DFT results

With r²SCAN-D4//ωB97X-D3(BJ), we obtain for the gas-phase ligand-exchange reaction Ga(CH3)3 + Si2H6 → GaH(CH3)2 + CH3SiH2SiH3 (remark: not checked against measurements) a reaction enthalpy at 298 K of -7.4 kJ/mol.

Calculations on solid Ga(C3H9Sb)Cl3 (C3H9Sb has SMILES [CH3][Sb]([CH3])[CH3]) (molecular crystal in the Pnma structure, primitive cell containing 4 formula units) with rev-vdW-DF2 yield a mean Ga-Cl bond length of 2.209 Å, a mean Ga-Sb bond length of 2.641 Å, a shortest intermolecular Sb-Cl contact of 3.80 Å, a shortest intermolecular Cl-H contact of 2.79 Å, a shortest intermolecular Cl-C contact of 3.58 Å and a shortest intermolecular Ga-Cl contact of 3.96 Å.

With DFT (r2SCAN), we obtain for interstitial F in amorphous InGaZnO4 of low density (5.53 g/cm³) (charge -1, as a fluoride ion, with F bonded to Zn at 2.02 Å, In at 2.31 Å) (remark: a learned potential made the glass) a highest harmonic wavenumber of the defect's atoms, with the host held of 345 cm-1 and a Bader charge of that F of -0.81 e.

With DFT (r2SCAN), we obtain for the point defect B_N in YAl3N4 (Cm) (ordered alloy, lattice site 2a, coordination shell Al ×2, Y ×2 at avg. 1.99 Å) (remark: may be far off, from a poor partition) a Bader charge of the B atom (defect charge +5) of 2.11 e, a Bader charge of the B atom (defect charge +4) of 1.91 e, a Bader charge of the B atom (defect charge +2) of 0.51 e, a Bader charge of the B atom (defect charge +1) of -0.06 e, a Bader charge of the B atom (defect charge 0) of -0.40 e and a Bader charge of the B atom (defect charge -1) of -0.93 e.

Calculations on a Zn atom (bonded to 4 O; 2.51 Å from the defect) at interstitial H (charge -1; as a hydroxyl; nearest metals Zn at 2.5 Å, Zn at 2.6 Å, In at 2.7 Å, In at 2.9 Å and Zn at 2.9 Å) in amorphous In-Ga-Zn oxide (In:Ga:Zn = 2:1:3) with HSE06 on r²SCAN geometries (remark: such values missed their lab check; a learned potential made the glass; it may ionize in a larger cell; metals trap two of the electrons, and in HSE06 such forms are almost never as stable as charge +1) yield a quadrupole coupling C_Q of ⁶⁷Zn of 39.2 MHz.

With optB88-vdW//r²SCAN+rVV10, we obtain for the reaction Hf(NMe2)4 → C8H23HfN4* + H* (by C-H scission; Hf(NMe2)4 = tetrakis(dimethylamido)hafnium) at a full inhibitor layer of hexanethiol (bound by HexSH → C6H13S* + ½ H2; 6.1 per nm²), less one molecule per cell, on bare (110) face of tungsten (supercell area of 1.48 nm²) (remark: not checked against measurements; from a constrained structure, not a true saddle; the inhibitors move aside, over an unknown barrier; the reference layer relaxed to a lower form) a transition-state energy (relative to the separated reactants) of 5.31 eV, an activation barrier (from the adsorbed state) of 6.34 eV and a shift of the transition-state energy by the inhibitor (inhibited less uninhibited surface, each at its best site) of 8.24 eV.

Calculations on the aqueous equilibrium [TaO(OH)3(H2O)2] + C6H6O ⇌ [Ta(C6H5O)(OH)4(H2O)] + H2O (ligand, in any protonation state: phenolate) with PBE0-D3(BJ)/SMD//B3LYP-D4 with 12 explicit outer waters (remark: not checked against measurements, and ωB97M-V/SMD's mean absolute error on binding constants is 1.8 log units) yield a log10 of the equilibrium constant at 25 °C of 2.3.

With a collision-limit estimate on ωB97M(2)//PBE0-D3(BJ) with Lindemann falloff, we obtain for the gas-phase reaction MoOBr2 → MoOBr + Br (remark: not checked against measurements) a log10 of an upper bound on the rate constant in s⁻¹ (300 °C, in 100 Pa of N2) of -20.4.

With PBE0-D3(BJ), we obtain for the gas-phase reaction TiBr4 + H2 → TiHBr3 + HBr a magnitude of the transition state's imaginary frequency of 76 cm-1, a H-H distance in the transition state (breaking bond) of 1.406 Å, a Ti-Br distance in the transition state (breaking bond) of 3.277 Å, a Br-H distance in the transition state (forming bond) of 1.479 Å and a Ti-H distance in the transition state (forming bond) of 1.703 Å.

Calculations on the reaction 4 MoOCl3(g) + 4 CO(g) → Mo(s) + 3 MoCl4(g) + 4 CO2(g) with ωB97M-V with measured sublimation enthalpies (remark: this method missed its lab check) yield a reaction enthalpy at 298 K of -3.55 eV.

With DFT (r2SCAN), we obtain for La-substituted GaN in the layered hexagonal phase, kept flat, with La at 8.33% cation-site occupancy (εxx = εyy = 0% referred to the wurtzite phase's (0001) plane, one SQS realization, Ga44La4N48) (remark: the same calculation in HSE06 missed its lab check) a computed band gap (counting any defect levels) of 1.92 eV.

Calculations on Ir on Si's site in beta-Si3N4 (P63/m) (charge +1, atom: Ir with 4 N at 1.84 to 1.98 Å, part of the defect) with HSE06 ΔSCF on r²SCAN geometries (remark: such values missed their lab check, which had only other elements; the frozen core may make Ir's shifts too large) yield a core-level Ir 4f binding-energy shift (relative to interstitial Ir at charge -3) of 7.99 eV.

Calculations on w-GaN with Be at 12.5% of the metal sites and charge-balancing vacancies at 4.17% of the N sites (stress-free, Ga42Be6N46 SQS supercell, one configuration) with DFT (PBEsol) (remark: not checked against measurements) yield a static permittivity perpendicular to c (at fixed strain) of 9.85 and a static permittivity along c (at fixed strain) of 10.82.

With DFT (r2SCAN), we obtain for Bi at the Σ5 symmetric tilt grain boundary on the (310) plane with [001] tilt axis in fcc Cu (one Cu atom replaced by solute per 0.81 nm² of GB, 2.7 Å from the boundary plane) (remark: this method missed its lab check) a segregation energy from a substitutional site in bulk Cu (negative if bound) of -0.40 eV.

With r²SCAN+rVV10, we obtain for the etch step (*Ge)(*Si)(*SiCl)SiCl + HCl(g) → (*Si)(*SiCl)SiCl2 + *GeH (HCl breaking the Si-Ge back bond; Ge in place of one of the site's Si neighbours) on Si(100)-(2×1), with one Cl on each dimer atom (1.18 nm² cell) (remark: this method missed its lab check on barriers) an activation barrier (from the adsorbed state) of 1.68 eV, a transition-state energy (relative to the separated reactants) of 1.51 eV, a reverse barrier of 1.23 eV and an overall barrier (largest rise from any state to a later one) of 1.68 eV.

With DFT (r2SCAN), we obtain for cleavage through a sheet of interstitial F in the (111) plane of Al (Fm-3m) (3.63 F per nm² or 1 per 4 primitive cells of the plane, neutral cell, cut between atomic planes 2.30 Å apart, with F on the relaxed surface after cleaving) a Bader charge of F of -0.87 e, a shortest F-Al distance of 1.678 Å and a height of F above the outermost host atom of 1.68 Å.

Calculations on a nearest-neighbor Cl_O–V_O pair in monoclinic zirconia (P21/c) (charge -2, spin 1/2, on the O site with 4 Zr at a mean 2.21 Å and the O site with 3 Zr at a mean 2.09 Å, about C1 symmetry, nucleus: O with 4 Zr at 2.14 to 2.30 Å, 2.3 Å from the atom with the most spin) with r²SCAN on HSE06 geometries yield a net spin on the atom (in its Voronoi cell) of 0.034 electrons.

With rev-vdW-DF2, we obtain for an ordered monolayer of the thiol C2H6S (R-SH → RS* + H*, R = ethyl, H* on a surface anion) on Al2O3(0001) (α phase, clean surface) (1-molecule cell, 2.56 molecules/nm²) a mean number of bonds to the surface of 1 per molecule and a bond length from the molecule's S to the surface's Al of 2.21 Å.

With LAK + Boltzmann transport with a constant relaxation time, we obtain for L10 TiGa (P4/mmm) (after r2SCAN structural relaxation) (remark: the same calculation in r2SCAN missed its lab check on Hall coefficients for a constant mean free path) an ordinary weak-field Hall coefficient at 295 K (negative if electron-like) (field along a) of -0.702 ×10⁻¹⁰ m³/C, an ordinary weak-field Hall coefficient at 295 K (negative if electron-like) (field along c) of -0.560 ×10⁻¹⁰ m³/C and an ordinary weak-field Hall coefficient at 295 K (negative if electron-like) (averaged over directions) of -0.654 ×10⁻¹⁰ m³/C.

Calculations on the fifth intermediate in the aqueous cleavage of the Si-N bond of Si(NH2)2F-NHSiH3 (a cluster model of silicon nitride) by water (6 further explicit waters, in pure water, associative path; at this point: adduct) with B3LYP-D4/C-PCM yield a Si-N distance (bond to the leaving group) of 2.011 Å, a Si-O distance (new bond) of 1.604 Å and an angle between the new bond and the bond to the leaving group of 93 degrees.

Calculations on bilayer BN (0° twist, sliding from Ab Bc to Ab Ca) (compressed along the stacking direction at 4 GPa, stacking written bottom first, anions in caps) with r²SCAN+rVV10 (remark: not checked against measurements) yield a 2D elastic constant C11 of one layer of 304.7 N/m and a 2D elastic constant C12 of one layer of 64.7 N/m.

Calculations on nickel monosilicide (NiSi) (Pnma) (MnP prototype, b < a < c setting, [011] tensile loading, other stresses relaxed to zero) with DFT (r2SCAN) (remark: the structure may change to another form before the highest stress; past the peak, where the crystal may have given way) yield a distance between the Ni-Ni neighbours that the load stretches most (at 19.7% tensile strain) of 3.722 Å.

With DFT (r2SCAN), we obtain for an O atom (bonded to 1 In and 3 Zn; 3.24 Å from the defect) at interstitial H (charge -1; as a hydroxyl; nearest metals Ga at 2.4 Å, Zn at 2.6 Å, In at 3.0 Å, Ga at 3.1 Å and Zn at 3.3 Å) in amorphous In-Ga-Zn oxide (In:Ga:Zn = 1:3:2) (remark: such values missed their lab check; a learned potential made the glass; metals trap two of the electrons, and in HSE06 such forms are almost never as stable as charge +1; includes a lasting rearrangement of the glass) a quadrupole coupling C_Q of ¹⁷O of -3.15 MHz and a field-gradient asymmetry η of 0.80.

With r²SCAN+rVV10, we obtain for one H2O molecule in amorphous SiO2 of ordinary density, built by bond switching (at one cell's lowest site, centred 2.32 Å from the nearest atom of the undisturbed glass, closest contact H to O 1.85 Å, at rest) (remark: the glass is a bond-switching model) a Bader charge of the molecule of 0.01 e, a longest bond length in the molecule of 0.976 Å, a largest displacement of an atom of the glass of 0.31 Å and a strain energy of the glass of 0.78 eV.

With HSE06 ΔSCF, we obtain for a Si atom (bonded to 2 O at 1.60 to 1.62 Å, 1 N at 1.72 Å and 1 Si at 2.39 Å; bonded to the added N; 0.6 Å into the Si from the interface) at a regular Si-Si bond with added H and NH2 (charge 0; 0.4 Å into the Si from the interface) in a stack of SiO2 on (001) silicon (model 2) (remark: atoms' shifts narrowly missed their lab check; one small model of the interface; the frozen core made Si's shifts 12% too large in test molecules) a core-level Si 2p binding-energy shift (relative to the same atom without the defect) of 0.38 eV.

Calculations on Cu on Hf's site in HfZrO4 (Pc) (net spin 2 μB at charge -1 and 1 μB at charge -2) with DD-r²SCAN (remark: such values missed their lab check) yield an emission width at 0 K (electron capture at charge -1) of 0.57 eV.

With hybrid DFT (HSE06), we obtain for the point defect Na_i in γ-indium monoselenide (R3m) (remark: a lower state may be missing; this method missed its lab check) a highest stable charge of 1 e and a lowest stable charge of 0.00 e.

With RPBE on rescaled r²SCAN geometries, we obtain for a freestanding (111) thin film (t = 1.78 nm) of iridium (Ir) (Fm-3m) (8-atomic-layer slab, ordered O adsorption on the top side at a coverage of 7.8 × 10¹⁴ atoms/cm²) (remark: this method missed its lab check on elements' work functions) a work function (mean of the top and bottom faces) of 5.60 eV.

With RPBE//rev-vdW-DF2, we obtain for the reaction Si3H8* → SiH3SiH2* + SiH3* on Si-terminated tetragonal MoSi2(112) precovered with 16.9 Si per nm² (1.24 nm² cell) (remark: the surface itself rearranges; the layer rearranges into a lower form than its reference; the layer has a lower arrangement that the search missed; counts from the reactant's rearranged layer; the reactant is unbound in this method, so this means little) an activation barrier from the adsorbed reactant of 0.86 eV.

Calculations on the point defect Ti_i in beta-gallium oxide (C2/m) with DD-RSH-CAM (remark: a lower state may be missing; a further charge may be stable; this method missed its lab check) yield a highest stable charge of 4 e and a lowest stable charge of 0.00 e.

With rev-vdW-DF2, we obtain for solid Ru(C5H6ClO2)3 (C5H6ClO2 has SMILES CC(=O)C(Cl)=C(C)[O-]) (hypothetical molecular crystal isostructural with its iron counterpart, space group C2/c, 2 formula units per primitive cell) (remark: this method missed its lab check on differences between like compounds; this functional's sublimation energies depend on the pseudopotentials) a static sublimation energy (no vibrations) of 150.5 kJ/mol, a sublimation enthalpy at 298 K (estimated as the static energy minus 2RT) of 145.5 kJ/mol, an energy to separate the crystal into unrelaxed molecules of 157.6 kJ/mol and an energy change of a free molecule on relaxing from its shape in the crystal of -7.1 kJ/mol.

With DFT (r2SCAN), we obtain for O vacancy near the amorphous Al2O3/amorphous SiO2 interface (a-Al2O3 side, 0.6 Å from interface 1, local coordination 1 Al + 1 Si, Fermi level at the valence band maximum of a-Al2O3, O2 molecule reference) (remark: one site in one model; a lower structure may be missing; not checked against measurements) a formation energy (charge +2) of 1.98 eV.